rev-vdW-DF2 predicts that Cu(CF3C(O)CC(CF3)O)(cod) adsorbed on Al/Cu-terminated η2-CuAl(001) (axes b < c < a) (cod: 1,5-cyclooctadiene) (remark: some starts fell apart, so it may be short-lived) has a shortest interfacial Cu–Al bond, adsorbate Cu to surface Al of 2.45 Å, a d_min(Cu_ads-Cu_surf) of 2.50 Å, a shortest interfacial C–Al bond, adsorbate C to surface Al of 2.08 Å, a shortest interfacial O–Al bond, adsorbate O to surface Al of 1.81 Å, a longest intra-adsorbate C-C bond length of 1.55 Å and a d_max(Cu-C) within the adsorbate of 2.19 Å.